First-principles data

With PBEsol on HSE06 geometries, we obtain for a nearest-neighbor V_O–F_O pair in α-quartz silica (charge 0, spin 1/2, about C1 symmetry, nucleus: F with 1 Si at 1.59 Å, part of the defect, 2.83 Å from the atom with the most spin) (remark: in a test radical the isotropic part was over 25% off the all-electron value) an isotropic ¹⁹F hyperfine coupling a of 30.2 MHz and an axial ¹⁹F hyperfine coupling b (A∥ = a + 2b) of 6.80 MHz.